| Crystal | System | Method | Remark | Result |
|---|---|---|---|---|
| Hf(OEt)4 adsorbed on amorphous SiO2 with 4.1 OH per nm² | coverage 0.34 per nm², intact | ωB97M-V//r²SCAN+rVV10 | the same calculation in r2SCAN+rVV10 missed its lab check; one small patch, and a learned potential made the glass; counts from the monomer, though the vapour can be largely dimers; the surface is metastable, as it has a lower form; at best metastable, as a reacted form is lower in r2SCAN+rVV10 | binding energy to the surface (negative if bound) -1.45 eV |
| InGaZnO4 (amorphous) | O atom (bonded to 1 In, 2 Ga and 1 Zn; 3.24 Å from the defect) at an O vacancy holding one H (charge -1; as H on metal; the missing O was bonded to 1 In, 1 Ga and 1 Zn; nearest metals In at 1.9 Å, Ga at 2.1 Å, Zn at 2.1 Å, Ga at 2.8 Å and Ga at 3.2 Å) | r2SCAN | such values missed their lab check; a learned potential made the glass; it may ionize in a larger cell; metals trap two of the electrons, and in HSE06 such forms are almost never as stable as charge +1 | electric quadrupole coupling constant C_Q of the O-17 nucleus -1.46 MHz; EFG asymmetry parameter η 0.51 |
| acetone adsorbed on fluorinated monoclinic HfO2(-111), with 18.3 F per nm² | coverage 0.76 per nm², intact | r²SCAN+rVV10 | the surface is metastable, as it has a lower form; a bond of the surface opens | adsorption-induced deformation energy of the surface 0.84 eV; E(adsorbate in adsorbed geometry) − E(relaxed free adsorbate) 0.08 eV; E_int between the deformed adsorbate and surface -2.40 eV; nonlocal correlation contribution to the adsorption energy (dispersion) -0.34 eV |
| reaction Ru(CH2CHCHCH2)(PhEt)* → Ru(CH2CHCHCH2)* + PhEt* on Ru(0001) precovered with 1.3 PhEt per nm² | 1.59 nm² cell, PhEt: ethylbenzene | rev-vdW-DF2 | an earlier saddle may be higher | Ru-C bond length in the transition state (breaking bond) 2.87 Å; ν‡ (magnitude of the imaginary frequency, fixed slab) 20 cm⁻¹; net QTAIM charge on the adsorbate in the transition state -0.57 e; ZPE correction to the forward barrier -0.03 eV |
| bare Mo(110) slab | N atom (in C5H15N2Si; bonded to 2 C and Si) of reacted SiMe2(NMe2)2 (split into C5H15N2Si (on Mo) and CH3 (on Mo)), coverage 0.89 per nm² | r²SCAN on r²SCAN+rVV10 geometries | other products may be lower | initial-state Bader charge of N (no core hole) -1.54 e |
| hydrogen-terminated Si(001)-2×1 surface | reaction GeH3(g) + H* → GeH4(g) (abstraction by a radical) at a surface Si atom, 2.36 nm² cell | RPBE//r²SCAN+rVV10 | r2SCAN+rVV10 missed its lab check on barriers; a barrierless path may exist | transition-state energy above the adsorbed reactants -0.04 eV; ΔE‡ relative to separated reactants 0.14 eV; reverse activation energy relative to the adsorbed products 0.32 eV; overall energy barrier including desorption (largest rise from any state to a subsequent one) 0.18 eV |
| amorphous Al2O3 with 7.2 OH/nm² | reaction [C5H7O2]* + Mo(NtBu)2(NMe2)2 → NMe2* + [C5H7O2]Mo(NtBu)2(NMe2)* (Mo(NtBu)2(NMe2)2 = bis(tert-butylimido)bis(dimethylamido)molybdenum) at a full inhibitor layer of acetylacetone (enol) (bound by Hacac + OH* → C5H7O2* + H2O; 3.6 per nm²), less one molecule per cell,, 1.11 nm² cell, gas at 10 Pa | transition-state theory on rev-vdW-DF2//r²SCAN+rVV10 | not checked against measurements; a lower path may exist; crowded by its periodic images; one patch of a glass that a learned potential made; the slab has a lower form; with estimated vibrations | decadic logarithm of the rate coefficient in s⁻¹ for reaction out of the adsorbed state at 250 °C -18.4 |